DFT results

Crystal	Space group	Functional	Result
La4RhSe3	Cmmm, #65	r²SCAN+rVV10	interband part of Im ε(ω) at a photon energy of 0.5 eV 33; interband part of Im ε(ω) at a photon energy of 0.75 eV 19; interband part of Im ε(ω) at a photon energy of 1 eV 9.9; interband part of Im ε(ω) at a photon energy of 1.25 eV 6.4; interband part of Im ε(ω) at a photon energy of 1.5 eV 7.1; interband part of Im ε(ω) at a photon energy of 2 eV 6.2
Pd3CdH	Pm-3m	DFT-r2SCAN	interband part of Im ε(ω) at a photon energy of 0.5 eV 13; interband part of Im ε(ω) at a photon energy of 0.75 eV 20; interband part of Im ε(ω) at a photon energy of 1 eV 21; interband part of Im ε(ω) at a photon energy of 1.25 eV 18; interband part of Im ε(ω) at a photon energy of 1.5 eV 20; interband part of Im ε(ω) at a photon energy of 2 eV 17
Ca2MgPt3Ge4	P-4m2, #115	DFT-r2SCAN	interband part of Im ε(ω) at a photon energy of 3 eV 6.1; interband part of Im ε(ω) at a photon energy of 5 eV 6.6
CaMo6Te8	R-3, #148	r²SCAN+rVV10	interband part of Im ε(ω) at a photon energy of 3 eV 17; interband part of Im ε(ω) at a photon energy of 5 eV 11
ZrNi4B	P6/mmm, #191	DFT-r2SCAN	interband part of Im ε(ω) at a photon energy of 3 eV 11; interband part of Im ε(ω) at a photon energy of 5 eV 7.1
NiPd4Cu	P4/mmm, #123	DFT-r2SCAN	interband part of Im ε(ω) at a photon energy of 3 eV 9.7; interband part of Im ε(ω) at a photon energy of 5 eV 5.6
CaMgAu2Ga2	P-3m1	DFT-r2SCAN	interband part of Im ε(ω) at a photon energy of 0.5 eV 10; interband part of Im ε(ω) at a photon energy of 0.75 eV 10; interband part of Im ε(ω) at a photon energy of 1 eV 17; interband part of Im ε(ω) at a photon energy of 1.25 eV 29; interband part of Im ε(ω) at a photon energy of 1.5 eV 23; interband part of Im ε(ω) at a photon energy of 2 eV 13
CaYMg14	P-6m2	DFT-r2SCAN	interband part of Im ε(ω) at a photon energy of 3 eV 4.5; interband part of Im ε(ω) at a photon energy of 5 eV 1.6
Pd4InSn12	Im-3, #204	DFT-r2SCAN	interband part of Im ε(ω) at a photon energy of 0.5 eV 171; interband part of Im ε(ω) at a photon energy of 0.75 eV 108; interband part of Im ε(ω) at a photon energy of 1 eV 83; interband part of Im ε(ω) at a photon energy of 1.25 eV 41; interband part of Im ε(ω) at a photon energy of 1.5 eV 30; interband part of Im ε(ω) at a photon energy of 2 eV 25
SrCu5In	I-4m2	DFT-r2SCAN	interband part of Im ε(ω) at a photon energy of 3 eV 9.2; interband part of Im ε(ω) at a photon energy of 5 eV 4.8
Sc2FeZn3	R-3m, #166	DFT-r2SCAN	interband part of Im ε(ω) at a photon energy of 0.5 eV 65; interband part of Im ε(ω) at a photon energy of 0.75 eV 41; interband part of Im ε(ω) at a photon energy of 1 eV 33; interband part of Im ε(ω) at a photon energy of 1.25 eV 24; interband part of Im ε(ω) at a photon energy of 1.5 eV 21; interband part of Im ε(ω) at a photon energy of 2 eV 15
YRh2B2	I4/mmm, #139	DFT-r2SCAN	interband part of Im ε(ω) at a photon energy of 3 eV 11; interband part of Im ε(ω) at a photon energy of 5 eV 7.2
Sr3RhGe3	Cmcm, #63	DFT-r2SCAN	interband part of Im ε(ω) at a photon energy of 0.5 eV 14; interband part of Im ε(ω) at a photon energy of 0.75 eV 16; interband part of Im ε(ω) at a photon energy of 1 eV 17; interband part of Im ε(ω) at a photon energy of 1.25 eV 19; interband part of Im ε(ω) at a photon energy of 1.5 eV 18; interband part of Im ε(ω) at a photon energy of 2 eV 16
La2PtCu3Ge4	P-4m2	DFT-r2SCAN	interband part of Im ε(ω) at a photon energy of 0.5 eV 79; interband part of Im ε(ω) at a photon energy of 0.75 eV 39; interband part of Im ε(ω) at a photon energy of 1 eV 27; interband part of Im ε(ω) at a photon energy of 1.25 eV 20; interband part of Im ε(ω) at a photon energy of 1.5 eV 19; interband part of Im ε(ω) at a photon energy of 2 eV 16
Ag2Au4Zn5	P2/m, #10	DFT-r2SCAN	interband part of Im ε(ω) at a photon energy of 3 eV 6.7; interband part of Im ε(ω) at a photon energy of 5 eV 4.6
D019 MgCd3	-	DFT-r2SCAN	interband part of Im ε(ω) at a photon energy of 3 eV 4.6; interband part of Im ε(ω) at a photon energy of 5 eV 0.70
Au4BiSb	Amm2	DFT-r2SCAN	interband part of Im ε(ω) at a photon energy of 3 eV 13; interband part of Im ε(ω) at a photon energy of 5 eV 5.6
Mg2Pd5Te	Pbam, #55	DFT-r2SCAN	interband part of Im ε(ω) at a photon energy of 0.5 eV 68; interband part of Im ε(ω) at a photon energy of 0.75 eV 37; interband part of Im ε(ω) at a photon energy of 1 eV 29; interband part of Im ε(ω) at a photon energy of 1.25 eV 23; interband part of Im ε(ω) at a photon energy of 1.5 eV 24; interband part of Im ε(ω) at a photon energy of 2 eV 20
Mg4HfIn7	P-3m1, #164	DFT-r2SCAN	interband part of Im ε(ω) at a photon energy of 0.5 eV 77; interband part of Im ε(ω) at a photon energy of 0.75 eV 107; interband part of Im ε(ω) at a photon energy of 1 eV 90; interband part of Im ε(ω) at a photon energy of 1.25 eV 71; interband part of Im ε(ω) at a photon energy of 1.5 eV 46; interband part of Im ε(ω) at a photon energy of 2 eV 30
VFe5Al2	I4/mmm, #139	DFT-r2SCAN	interband part of Im ε(ω) at a photon energy of 3 eV 19; interband part of Im ε(ω) at a photon energy of 5 eV 6.7
K2IrBr6	Fm-3m	r²SCAN+rVV10	interband part of Im ε(ω) at a photon energy of 3 eV 1.6; interband part of Im ε(ω) at a photon energy of 5 eV 2.6
BaSrRh2Si2	P4mm, #99	r²SCAN+rVV10	interband part of Im ε(ω) at a photon energy of 3 eV 8.2; interband part of Im ε(ω) at a photon energy of 5 eV 4.4
WPdPt	Imm2, #44	DFT-r2SCAN	interband part of Im ε(ω) at a photon energy of 0.5 eV 31; interband part of Im ε(ω) at a photon energy of 0.75 eV 25; interband part of Im ε(ω) at a photon energy of 1 eV 30; interband part of Im ε(ω) at a photon energy of 1.25 eV 38; interband part of Im ε(ω) at a photon energy of 1.5 eV 33; interband part of Im ε(ω) at a photon energy of 2 eV 28
La2RuIn	Cmcm, #63	DFT-r2SCAN	interband part of Im ε(ω) at a photon energy of 0.5 eV 48; interband part of Im ε(ω) at a photon energy of 0.75 eV 32; interband part of Im ε(ω) at a photon energy of 1 eV 25; interband part of Im ε(ω) at a photon energy of 1.25 eV 23; interband part of Im ε(ω) at a photon energy of 1.5 eV 24; interband part of Im ε(ω) at a photon energy of 2 eV 21
TaV5S2	Immm, #71	DFT-r2SCAN	interband part of Im ε(ω) at a photon energy of 0.5 eV 72; interband part of Im ε(ω) at a photon energy of 0.75 eV 51; interband part of Im ε(ω) at a photon energy of 1 eV 42; interband part of Im ε(ω) at a photon energy of 1.25 eV 38; interband part of Im ε(ω) at a photon energy of 1.5 eV 30; interband part of Im ε(ω) at a photon energy of 2 eV 25
Pd5Au6	Cmmm, #65	DFT-r2SCAN	interband part of Im ε(ω) at a photon energy of 3 eV 10; interband part of Im ε(ω) at a photon energy of 5 eV 4.9
In5Sn4Bi2	C2/m, #12	DFT-r2SCAN	interband part of Im ε(ω) at a photon energy of 3 eV 6.4; interband part of Im ε(ω) at a photon energy of 5 eV 2.1
ScCuZn	P-6m2, #187	DFT-r2SCAN	interband part of Im ε(ω) at a photon energy of 0.5 eV 106; interband part of Im ε(ω) at a photon energy of 0.75 eV 69; interband part of Im ε(ω) at a photon energy of 1 eV 29; interband part of Im ε(ω) at a photon energy of 1.25 eV 18; interband part of Im ε(ω) at a photon energy of 1.5 eV 22; interband part of Im ε(ω) at a photon energy of 2 eV 9.0
YAgHgCd	F-43m, #216	DFT-r2SCAN	interband part of Im ε(ω) at a photon energy of 0.5 eV 20; interband part of Im ε(ω) at a photon energy of 0.75 eV 35; interband part of Im ε(ω) at a photon energy of 1 eV 33; interband part of Im ε(ω) at a photon energy of 1.25 eV 28; interband part of Im ε(ω) at a photon energy of 1.5 eV 33; interband part of Im ε(ω) at a photon energy of 2 eV 12
Cu4Au3Al4	I4/mmm, #139	DFT-r2SCAN	interband part of Im ε(ω) at a photon energy of 0.5 eV 42; interband part of Im ε(ω) at a photon energy of 0.75 eV 35; interband part of Im ε(ω) at a photon energy of 1 eV 38; interband part of Im ε(ω) at a photon energy of 1.25 eV 30; interband part of Im ε(ω) at a photon energy of 1.5 eV 28; interband part of Im ε(ω) at a photon energy of 2 eV 16
DyNiGa4	Cmcm, #63	DFT-r2SCAN	interband part of Im ε(ω) at a photon energy of 0.5 eV 73; interband part of Im ε(ω) at a photon energy of 0.75 eV 55; interband part of Im ε(ω) at a photon energy of 1 eV 37; interband part of Im ε(ω) at a photon energy of 1.25 eV 34; interband part of Im ε(ω) at a photon energy of 1.5 eV 32; interband part of Im ε(ω) at a photon energy of 2 eV 27
Li5Zn2Al2	P-3m1, #164	DFT-r2SCAN	interband part of Im ε(ω) at a photon energy of 3 eV 18; interband part of Im ε(ω) at a photon energy of 5 eV 3.4